## thorium neptunium nitride Th₂Np₂N₇ (space group Fd3̄m, #227)
r2SCAN results
nearest-neighbour Np–N distance: 2.13 Å
nearest-neighbour Th–N distance: 2.35 Å

## Sr2AlHO3 (space group I4mm)
r2SCAN results
CBM effective mass: 1.50 m_0

## intermetallic Ti₄Al₅ (space group I4/mmm, #139)
r2SCAN results
titanium 3d occupation number per atom: 3.0
occupied Ti 3d band center relative to the Fermi level: -1.36 eV
aluminum 3p occupation number per atom: 2.3
occupied Al 3p band center relative to the Fermi level: -3.44 eV

## intermetallic ScHfPd₄ (space group C2/m, #12)
r2SCAN results
Fermi-level DOS including spin-orbit effects: 0.58 per eV per atom

## Cs2MnSiSe4 (space group Fddd)
r2SCAN+rVV10 results
energy separation to the next valence band of the same spin: 0.03 eV

## intermetallic Ca₂CuAu₃Zn₄ (space group P4̄m2, #115)
r2SCAN results
lightness (L*): 89
redness (a*): 0.00
b* coordinate in CIELAB colour space: 4
colour coordinate C* (CIELAB): 4

## magnesium aluminum boride Mg₂AlB₆ (space group Pbam, #55)
r2SCAN results
average QTAIM atomic volume of Mg: 5.0 Å3
average QTAIM atomic volume of Al: 4.3 Å3
average QTAIM atomic volume of B: 11.6 Å3

## Sc4BiPTe2 (space group P2/m)
r2SCAN results
unscreened plasma energy of the conduction electrons: 3.07 eV
minimum unscreened ħω_p over polarizations: 2.48 eV
lowest plasmon energy: 16.48 eV
solar absorptance αs (opaque): 61 %
daylight transmittance of a 10 nm film: 43 %
width of the photon-energy range with hyperbolic dispersion: 0.08 eV